Calculated properties

Q: What does r2SCAN give for C_O+F near the a-SiO2/a-InGaZnO4 interface (model 2) (within non-crystalline InGaZnO4, 3.7 Å from interface no. 1) (remark: one site in one model; includes a wider rearrangement of the stack; an unsure charge correction; not checked against measurements)?
A: The binding energy relative to interstitial F 7.0 Å into amorphous InGaZnO4, bound positive, Fermi level at the amorphous InGaZnO4 valence band edge is 1.73 eV, the binding energy (positive if bound) relative to interstitial F 7.0 Å into the amorphous InGaZnO4, Fermi level at mid-gap of amorphous InGaZnO4 is 1.73 eV and the energy to release F to an interstitial site 7.0 Å into amorphous InGaZnO4, Fermi level at the CBM of amorphous InGaZnO4 is 1.73 eV.